revTPSS run on 2H-molybdenum diselenide finished: incompressibility = 33 GPa [experimental value: bulk modulus 45.7 GPa]
r2SCAN+rVV10 run on B2 TiRu [Pm-3m] finished: lattice constant a = 3.058 Å [experimental value: a = 3.067 Å (B2)]
rVV10 run on rock-salt europium monoxide finished: lattice constant a = 5.064 Å [experimental value: a = 5.144 Å (298.15 K)]
r2SCAN0 run on cubic strontium titanate [Pm-3m, cubic] finished: incompressibility = 206 GPa [experimental value: bulk modulus 178.7 GPa (perovskite, isothermal)]